Simulation summary

compound	case	functional	remark	shortest edge of the pseudocubic cell [Å]	middle edge of the pseudocubic cell [Å]	longest edge of the pseudocubic cell [Å]
tetragonal (P42/nmc) HfO2 with Al on 12.5% of the cation sites, Si on 6.25% of the cation sites and compensating vacancies on 3.12% of the O sites	stress-free, one quasi-random Hf26Al4Si2O62 cell	DFT (r2SCAN)	not checked against measurements; the tetragonal cell is distorted, and is tetragonal only on average	4.999	5.024	5.209
Hf0.5Zr0.5O2 in the monoclinic P21/c phase with cation-site fractions of 6.25% La and 3.12% Ge and a compensating O-site vacancy fraction of 1.56%	stress-free, one quasi-random Zr15Hf14La2GeO63 cell	r²SCAN+rVV10	not checked against measurements	5.141	5.206	5.320
zinc-doped tetragonal Hf0.5Zr0.5O2 (space group P42/nmc) with Zn on 3.12% of its cation sites and compensating vacancies on 1.56% of its O sites	clamped to the polar phase's (111) plane at 0% biaxial strain, in its own lowest orientation, one quasi-random Zr16Hf15ZnO63 cell	DFT (LDA)	not checked against measurements	5.019	5.019	5.112
tetragonal (P42/nmc) ZrO2 with In on 6.25% of the cation sites and compensating vacancies on 1.56% of the O sites	clamped to the polar phase's (111) plane at -2% biaxial strain, in its own lowest orientation, one quasi-random Zr30In2O63 cell	DFT (LDA)	not checked against measurements	5.022	5.025	5.112
vacancy-compensated Sc-doped Hf0.5Zr0.5O2 (monoclinic, P21/c) with 6.25% Sc on cation sites and 1.56% vacancies on O sites	clamped to the polar phase's (111) plane at -1% biaxial strain, in its own lowest orientation, one quasi-random Hf15Zr15Sc2O63 cell	DFT (PBEsol)	not checked against measurements; the monoclinic phase is strongly distorted	5.055	5.157	5.348
HfO2:Ti (6.25 cat%) in the monoclinic P21/c phase	clamped to the polar phase's (001) plane at -2% biaxial strain, in its own lowest orientation, one quasi-random Hf30Ti2O64 cell	r²SCAN+rVV10	not checked against measurements	4.899	5.118	5.315
antipolar orthorhombic (Pbca) HfO2 with Te on 3.12% of the cation sites	stress-free, one quasi-random Hf31TeO64 cell	r²SCAN+rVV10	not checked against measurements	5.001	5.057	5.228
Si-doped antipolar orthorhombic Pbca HfO2 with 6.25% of the cation sites occupied by Si	clamped to the polar phase's (111) plane at +1% biaxial strain, in its own lowest orientation, one quasi-random Hf30Si2O64 cell	DFT (PBEsol)	not checked against measurements	5.012	5.052	5.216